low-density amorphous structure of InGaZnO4 at 5.53 grams per cubic centimetre, O atom (bonded to 1 In and 3 Zn; 3.07 Å from the defect) at an O vacancy holding two H (charge 0; as two H on metals; the missing O was bonded to 2 In and 1 Zn; nearest metals In at 2.0 Å, Zn at 2.1 Å, In at 2.1 Å, Zn at 3.6 Å and Zn at 3.6 Å)
functional: r²SCAN
remark: not checked against measurements; a learned potential made the glass; with the core hole its sign may differ
O 1s BE shift (initial state only) vs. mean O BE of the defect-free film: 0.24 eV
defect-induced initial-state shift in the O 1s binding energy of the same atom: 0.13 eV

amorphous InGaO_x (In/Ga = 3/1), O atom (bonded to 3 In; 2.81 Å from the defect) at interstitial H (charge +1; as a hydroxyl; nearest metals In at 2.5 Å, In at 2.7 Å, In at 2.7 Å, In at 2.9 Å and In at 3.0 Å)
functional: r²SCAN
remark: not checked against measurements; a learned potential made the glass; includes a lasting rearrangement of the glass; without the cell's charged background, about 0.2 eV higher per unit of positive charge; with the core hole its sign may differ
O 1s BE shift (initial state only) vs. mean O BE of the defect-free film: -0.28 eV
defect-induced initial-state shift in the O 1s binding energy of the same atom: -0.03 eV

a-Ga2O3, O atom (bonded to 3 Ga; 2.86 Å from the defect) at interstitial H (charge -1; as H on metal; nearest metals Ga at 1.6 Å, Ga at 2.4 Å, Ga at 2.6 Å, Ga at 2.9 Å and Ga at 2.9 Å)
functional: r²SCAN
remark: not checked against measurements; a learned potential made the glass; the structure isn't a minimum in HSE06; usually not the lowest form at this charge; without the cell's charged background, about 0.2 eV higher per unit of positive charge; with the core hole its sign may differ
O 1s BE shift (initial state only) vs. mean O BE of the defect-free film: -0.58 eV
defect-induced initial-state shift in the O 1s binding energy of the same atom: 0.00 eV